Task: estimate the r²SCAN+rVV10 result for the reaction Sn(acac)* + F* + Sn(acac)2(g) → Sn(acac)2* + SnF(acac)(g) at a top Sn atom (originally bonded to 6 F) on (001) SnF₄ (1.65 nm² slab cell) (remark: not checked against measurements).
Answer: reaction energy of the ligand's uptake -0.11 eV

Q: What does ωB97M-V//r²SCAN+rVV10 give for the reaction Al* + F* + SiI4(g) → AlI* + SiFI3(g) at a top Al atom (originally bonded to 5 F) on amorphous AlF₃ (1.39 nm² slab cell) (remark: not checked against measurements; one site of one small amorphous model)?
A: The reaction energy of the ligand's uptake is -0.11 eV.

Q: What does ωB97M-V//r²SCAN+rVV10 give for the reaction Hf* + F* + Sn(acac)2(g) → Hf(acac)* + SnF(acac)(g) at a top Hf atom (originally bonded to already come out onto the surface, 6.3 Å from its site, and has 6 F) on fluorinated (-111) surface of monoclinic HfO₂ with 18.3 F atoms per nm² (on a reconstructed surface, cell area 1.31 nm²) (remark: not checked against measurements; the surface has many rebuilt forms, and lower ones may exist; the surface is metastable, as it has a lower form)?
A: The reaction energy of the ligand's uptake is -1.23 eV.

Q: What does ωB97M-V//r²SCAN+rVV10 give for the reaction Hf(PMe3)* + PMe3(g) → Hf(PMe3)2* at the added Hf atom (originally bonded to 6 F) on HfF4(100) with one added HfF4 unit (1.52 nm² cell) (remark: not checked against measurements; a state may be metastable)?
A: The reaction energy of the ligand's uptake is -1.18 eV.

Task: estimate the rev-vdW-DF2//r²SCAN+rVV10 result for the reaction Hf(acac)2* + F* + Hacac(g) → Hf(acac)3* + HF(g) at a top Hf atom (originally bonded to already come out onto the surface, 6.3 Å from its site, and has 6 F) on fluorinated (-111) surface of monoclinic HfO₂ with 18.3 F atoms per nm² (on a reconstructed surface, cell area 1.31 nm²) (remark: not checked against measurements; crowded by its periodic images; the surface has many rebuilt forms, and lower ones may exist; the surface is metastable, as it has a lower form).
Answer: reaction energy of the ligand's uptake 0.02 eV

Q: What does r²SCAN+rVV10 give for the reaction Hf(PMe3)* + PMe3(g) → Hf(PMe3)2* at a top Hf atom (originally bonded to 6 F) on amorphous HfF4 (1.39 nm² cell) (remark: not checked against measurements; a state may be metastable; one site of one small amorphous model)?
A: The reaction energy of the ligand's uptake is -0.53 eV.

Q: What does r²SCAN+rVV10 give for the reaction Si* + F* + H2(g) → SiH* + HF(g) at a top Si atom (originally bonded to 3 N and 1 F) on β-Si3N4(0001) with 6.0 F and 6.0 NH per nm² (1.50 nm² cell) (remark: not checked against measurements)?
A: The reaction energy of the ligand's uptake is 1.59 eV.

Q: What does ωB97M-V//r²SCAN+rVV10 give for the reaction Zr* + F* + Hhfac(g) → Zr(hfac)* + HF(g) at a top Zr atom (originally bonded to 6 F) on amorphous ZrF₄ (1.39 nm² slab cell) (remark: not checked against measurements; one site of one small amorphous model)?
A: The reaction energy of the ligand's uptake is -0.31 eV.

Task: estimate the rev-vdW-DF2//r²SCAN+rVV10 result for the reaction Mg* + CH3CN(g) → Mg(CH3CN)* at a top Mg atom (originally bonded to 5 Cl) on (10-14) MgCl₂ (1.56 nm² slab cell) (remark: not checked against measurements).
Answer: reaction energy of the ligand's uptake -0.84 eV

Task: estimate the RPBE//r²SCAN+rVV10 result for the reaction GaI2* + F* + SiI4(g) → GaI3* + SiFI3(g) at a top Ga atom (originally bonded to 3 F and 2 O) on fluorinated β-Ga₂O₃(010) with 11.6 F/nm² (1.37 nm² slab cell) (remark: not checked against measurements; a state may be metastable; the surface is metastable, as it has a lower form).
Answer: reaction energy of the ligand's uptake -1.42 eV

Q: What does rev-vdW-DF2//r²SCAN+rVV10 give for the reaction Ti(CF3COO)2* + CF3COOH(g) → Ti(CF3COO)3* + H* (on O) at a top Ti atom (originally bonded to 5 O) on bare rutile TiO2(110) (1.15 nm² cell) (remark: not checked against measurements; a state may be metastable; sensitive to the slab's thickness)?
A: The reaction energy of the ligand's uptake is -0.62 eV.

Q: What does ωB97M-V//r²SCAN+rVV10 give for the reaction Mg* + DME(g) → Mg(DME)* (DME = 1,2-dimethoxyethane) at a top Mg atom (originally bonded to 5 F) on MgF2(110) (1.58 nm² cell) (remark: not checked against measurements)?
A: The reaction energy of the ligand's uptake is -2.14 eV.